1. tetragonal scheelite BiVO4, -1.5% biaxial strain in the (110) plane: r²SCAN ε(0) 59; vs expt.: unstrained BiVO4 (monoclinic scheelite): static permittivity 68 (ceramic, at microwave frequency)
2. Pd3In (Pm-3m), -1.5% biaxial strain in the (111) plane: HSE06 calculated band gap Eg 0.0 eV
3. Ag2CuAl (P4/mmm, #123): OFR2 electronic DOS in a window of about ±0.4 eV centered on the Fermi energy 0.294 states/eV per atom
4. SrCaIr4Ge4 (Cmmm, #65), +0.5% biaxial strain in the (001) plane: PBEsol (remark: without LO-TO splitting) highest Γ-point phonon frequency 265 cm⁻¹
5. NaCd2AlSe4 (I-4, #82), at 2 GPa: HSE06 calculated lowest direct bandgap 2.534 eV
6. V5Pd (Cmmm, #65), at 4.5 GPa: HSE06 calculated band gap Eg 0.0 eV
7. SnSe2 (R-3m, #166), at 6 GPa: vdW-DF-cx (remark: without LO-TO splitting) highest Γ-point phonon frequency 255 cm⁻¹
8. TiGeO4 (I-4m2, #119), -3.6% biaxial strain in the (110) plane: SG4 lowest optical phonon frequency at Γ (imaginary shown as negative) 168.4 cm⁻¹, average ε∞ 5.294, static refractive index n(0) averaged over directions 2.301